Simulation summary

DD-PBE0 on HSE06 geometries predicts that $\mathrm{S_{Si}}$-$\mathrm{V_{Si}}$ in c-Si (charge +1, spin 1/2, about Cs symmetry, nucleus: Si with 4 Si at 2.35 to 2.36 Å, 5.92 Å from the atom with the most spin, mean of 2 alike) has an atomic spin population (Voronoi partitioning) of 0.016 electrons.